First-principles data

## antipolar orthorhombic (Pbca) ZrO2 with Ce on 12.5% of the cation sites, with the dopants filling adjacent cation planes in turn, normal to the polar phase's c axis, no external stress, supercell composition Zr28Ce4O64
r2SCAN+rVV10 results
mean atomic charge of Ce from Bader analysis: 2.41 e
mean atomic charge of Zr from Bader analysis: 2.69 e
mean atomic charge of O from Bader analysis: -1.33 e

## chromium–copper neutral-atom pair in isolation, lowest electronic state found, relative to the separated-atom limit
scalar-relativistic PBE0 results
remark: not checked against measurements
interaction energy at a separation of 2 Å: -0.531 eV
interaction energy at a separation of 2.2 Å: -1.154 eV

## baddeleyite (ZrO2), C-for-O substitution (CO), charge +1, spin 1/2, on the O site with 3 Zr at a mean 2.09 Å, about C1 symmetry, nucleus: O with 3 Zr at 2.05 to 2.13 Å, 2.72 Å from the atom with the most spin
HSE06 results
remark: this charge is never the stable one
isotropic part of the ¹⁷O hyperfine tensor: -12.8 MHz
A_dip(¹⁷O) (A∥ = A_iso + 2A_dip): -6.34 MHz
electric quadrupole interaction constant eQV_zz/h of O-17: 0.78 MHz
asymmetry parameter η: 0.73
net unpaired spin inside the atomic Voronoi polyhedron: 0.041 electrons
site-projected net spin of s character (PAW sphere): 0.002 electrons

## clean Si0.5Ge0.5(001)-2×1, strained to the lattice of Si (−2.0%), reaction SiH3CH3(g) → SiH2CH3* + H* (dissociative adsorption) at the two atoms of one dimer (bare Ge and bare Ge), 2.36 nm² cell
transition-state theory on RPBE//r2SCAN+rVV10 results
remark: r2SCAN+rVV10 missed its lab check on barriers; one random arrangement of the alloy
log10 of the gas-surface reaction rate in s⁻¹ per free site at a reactant gas pressure of 1 Torr and 400 °C: -3.8
log10 of the gas-surface reaction rate in s⁻¹ per free site at a reactant gas pressure of 1 Torr and 600 °C: -2.3
log10 of the gas-surface reaction rate in s⁻¹ per free site at a reactant gas pressure of 1 Torr and 800 °C: -1.3
log10 of the gas-surface reaction rate in s⁻¹ per free site at a reactant gas pressure of 1 Torr and 1000 °C: -0.6

## β-phase Si3N4(0001) with surface group densities of 6.0 nm⁻² (NH2) and 6.0 nm⁻² (NH), reaction N-H* + Ta(NMe2)5 → N-Ta(NMe2)4* + HNMe2 (first ligand exchange), surface cell area 1.50 nm²
RPBE//r2SCAN+rVV10 results
remark: not checked against measurements
precursor-state adsorption energy before reaction (negative = bound): 0.52 eV
reaction energy from separated reactants to separated products: 1.05 eV
E_rxn with the gaseous product still adsorbed, relative to the separated reactants: 2.94 eV

## gaseous Ni(PF3)2
PBE0-D3(BJ) results
Ni-P bond distance, center to ligand: 2.036 Å
IAO net atomic charge on the central nickel atom: -0.03 e
Bader charge of the central Ni atom: 0.06 e

## the reaction CH3CCH* → CH3C* + CH* on Al-terminated Al3Ti(110)
harmonic transition-state theory on rev-vdW-DF2 results
remark: this method missed its lab check on barriers
log10 of the forward rate constant in s⁻¹ at 200 °C: 3.2
log10 of the forward rate constant in s⁻¹ at 300 °C: 4.9
log10 of the forward rate constant in s⁻¹ at 400 °C: 6.2
log10 of the backward rate constant in site⁻¹ s⁻¹ at 300 °C and unit coverages: 7.2
log10 of the reactive sticking probability at 300 °C: 0.0

## interstitially C-doped (113) twin boundary of C54-TiSi2, 1.4 at./nm² of solute, a < b < c
PBEsol + Landauer transport results
remark: the same calculation in r2SCAN missed its lab check on pure metals' clean boundaries; may not be converged
added area-specific resistance vs. the undoped boundary: 0.17 fΩ m²
Sharvin-corrected specific resistance: 1.83 fΩ m²
⟨R⟩, average electron reflection probability: 52.3 %
Landauer conductance per unit cross-sectional area: 0.2862 ×10¹⁵ S/m²

## superlattice of alternating (110) layers of perovskite SrTiO3 and BaTiO3, 3 and 1 cation planes in turn, stress-free, space group Pm, pseudocubic axes a ≤ b, single domain at 0 K and fixed strain
r2SCAN+rVV10 with PBEsol's Born charges and ε∞ results
remark: this method missed its lab check; functionals disagree over twofold along one direction; functionals disagree on how polar it is; the cell is polar, so this may be a frozen ferroelectric's response; omits the quantum motion that keeps real SrTiO3 non-polar
avg. static dielectric constant κ: 243
zero-frequency relative permittivity along the layer normal: 183
zero-frequency relative permittivity along a: 152
total (electronic + ionic) dielectric constant along b: 152
static dielectric tensor component εcc: 426

## glassy In2O3, In atom (neighbours O at 2.08, 2.13, 2.31, 2.40 and 2.61 Å; H at 1.81 Å; nearest metal In at 3.22 Å; 1.81 Å from the defect) at an O vacancy holding one H (charge +1; as H on metal; the missing O was bonded to 3 In; nearest metals In at 1.9 Å, In at 2.3 Å, In at 2.4 Å, In at 3.4 Å and In at 4.0 Å)
r2SCAN results
remark: not checked against measurements; a learned potential made the glass; without the cell's charged background, about 0.2 eV higher per unit of positive charge; with the core hole its sign may differ
initial-state In 1s core-level binding energy shift relative to the In average in the defect-free film: 0.67 eV
change in the atom's initial-state In 1s binding energy on introducing the defect: 0.46 eV

## ZnMe2 adsorbed on bare NiAl(110), undissociated, 1.08 molecules/nm²
rev-vdW-DF2 results
remark: the same calculation in r2SCAN+rVV10 missed its lab check; at best metastable, as a reacted form is lower in r2SCAN+rVV10
adsorption energy (negative if bound): -0.36 eV

## amorphous In-Ga-Zn oxide (In:Ga:Zn = 4:2:3), O atom (bonded to 2 In and 2 Zn; 3.31 Å from the defect) at interstitial H (charge -1; as a hydroxyl; nearest metals Zn at 2.4 Å, In at 2.6 Å, In at 2.6 Å, In at 3.0 Å and In at 3.0 Å)
HSE06 on r2SCAN geometries results
remark: such values missed their lab check; a learned potential made the glass; it may ionize in a larger cell; metals trap two of the electrons, and in HSE06 such forms are almost never as stable as charge +1; includes a lasting rearrangement of the glass
¹⁷O quadrupole coupling C_Q (eQV_zz/h): -2.74 MHz

## ion-pair production in the gas phase (e + GaH3(C2H4) → C2H4⁺ + GaH3⁻ + e)
r2SCAN-D4//ωB97X-D3(BJ) results
remark: not checked against measurements
0 K thermochemical threshold energy: 10.13 eV

## the gas-phase reaction ReCl3 → ReCl2 + Cl
a collision-limit estimate on ωB97M-V//PBE0-D3(BJ) results
remark: not checked against measurements; a ground state's spin is unsure
log10 k∞ (s⁻¹), upper bound, 200 °C: -19.5
log10 k∞ (s⁻¹), upper bound, 300 °C: -13.4
log10 k∞ (s⁻¹), upper bound, 400 °C: -9.2

## low quartz (SiO2), complex of a vacancy on the O sublattice and a N-for-O substitution (VO–NO), in the lowest-energy configuration along its migration path
PBEsol results
remark: a rival form or path lies close; not checked against measurements
lowest eigenvalue of the elastic dipole tensor in charge state -1, with the Fermi level at the VBM (positive for lattice expansion): -5.2 eV
intermediate principal value of the elastic dipole tensor (positive = expansive) for charge state -1, Fermi level at the VBM: 0.2 eV
maximum eigenvalue of the elastic dipole tensor Pij for q = -1 and EF = E_VBM (positive = expansive): 3.2 eV

## Cl⁻ + VO⁺ ion-pair channel of gas-phase VOCl under electron impact
ωB97M-V//ωB97X-D3(BJ) results
remark: not checked against measurements
0 K thermochemical threshold energy: 8.14 eV

## amorphous WO3, OH coverage 4.1 nm⁻² (native WOx model), reaction O-H* + Hf(NEtMe)4 → O-Hf(NEtMe)3* + HNEtMe (Hf(NEtMe)4 = tetrakis(ethylmethylamido)hafnium), at a gas pressure of 10 Pa, in a 1.46 nm² simulation cell
transition-state theory on r2SCAN+rVV10 results
remark: this method missed its lab check on sticking probabilities; an upper limit; no saddle was found; one patch of a glass that a learned potential made
log10 of the net turnover frequency in s⁻¹ at 150 °C, neglecting competing reactions: 4.1
log10 of the net turnover frequency in s⁻¹ at 250 °C, neglecting competing reactions: 4.1
log10 of the net turnover frequency in s⁻¹ at 350 °C, neglecting competing reactions: 4.0
log10 of the net turnover frequency in s⁻¹ at 450 °C, neglecting competing reactions: 4.0

## 4H-SiC, complex of a N interstitial defect and a F-for-C substitution (N_{i}–F_{C}), 4H polytype, charge +1, spin 1/2, on the hexagonal site of C, about Cs symmetry, nucleus: Si with 4 C at 1.88 to 1.90 Å, 3.02 Å from the atom with the most spin, mean of 2 alike
DD-PBE0 on HSE06 geometries results
remark: a lower, rearranged state exists
net unpaired spin inside the atomic Voronoi polyhedron: 0.000 electrons

## vanadium–cobalt neutral-atom pair in isolation, lowest electronic state found, classical scattering, repulsive part of the potential, vs. center-of-mass energy
scalar-relativistic MP2 results
remark: not checked against measurements; less sure, as one determinant describes the pair poorly; far from CCSD(T), as second order isn't enough
transport cross-section σtr at E = 100 eV: 2.83 Å²
transport cross-section σtr at E = 300 eV: 1.81 Å²
transport cross-section σtr at E = 1000 eV: 1.00 Å²
transport cross-section σtr at E = 3000 eV: 0.521 Å²

## freestanding Hf0.5Zr0.5O2 membrane with (111) faces and 5 cation layers, derived from the monoclinic P21/c polymorph, strained -1.5% along both in-plane axes, Hf and Zr on alternating atomic planes, nothing adsorbed
r2SCAN+rVV10 results
remark: not checked against measurements
⟨q_Bader⟩ of cations in cation layer 1 (numbered from the higher-E_vac side): 2.62 e
⟨q_Bader⟩ of cations in cation layer 2 (numbered from the higher-E_vac side): 2.66 e
⟨q_Bader⟩ of cations in cation layer 3 (numbered from the higher-E_vac side): 2.66 e
⟨q_Bader⟩ of cations in cation layer 4 (numbered from the higher-E_vac side): 2.66 e
⟨q_Bader⟩ of cations in cation layer 5 (numbered from the higher-E_vac side): 2.63 e

## HfF4(s) (C2/c), etch reaction HfF4(s) + 4 HNMe2(g) → Hf(NMe2)4(g) + 4 HF(g)
ωB97M-V//r2SCAN+rVV10 results
remark: only r2SCAN+rVV10 has a lab check's verdict
overall reaction energy per atom removed: 7.49 eV

## glassy InGaZnO4, Ga atom (bonded to 5 O; 3.86 Å from the defect) at an O vacancy holding one H (charge +1; as H on metal; the missing O was bonded to 1 In, 1 Ga and 1 Zn; nearest metals In at 1.9 Å, Ga at 2.3 Å, Zn at 2.4 Å, In at 2.8 Å and In at 3.4 Å)
LAK on r2SCAN geometries results
remark: such values missed their lab check; a learned potential made the glass
C_Q(⁷¹Ga): -20.9 MHz

## amorphous Ga-Zn oxide (Ga:Zn = 1:5), O atom (of a hydroxyl; neighbours Zn at 1.94 Å (which has 4 O), Zn at 2.08 Å (4 O), Zn at 2.12 Å (4 O); H at 0.967 Å; 0.97 Å from the defect) at interstitial H (charge +1; as a hydroxyl; nearest metals Zn at 2.4 Å, Zn at 2.6 Å, Zn at 2.6 Å, Zn at 2.6 Å and Zn at 2.7 Å)
r2SCAN results
remark: such values missed their lab check; a learned potential made the glass
¹⁷O quadrupole coupling C_Q (eQV_zz/h): -6.40 MHz
electric field gradient asymmetry parameter: 0.62

## amorphous Al2O3 with 7.2×10¹⁴ OH/cm², reaction O-H* + MoO2Br2 → O-MoOBr2(OH)*, 1.11 nm² surface unit cell
HSE06-D3(BJ)//r2SCAN+rVV10 results
remark: not checked against measurements; one patch of a glass that a learned potential made; the slab has a lower form
energy of the adsorbed products relative to the separated reactants: -1.10 eV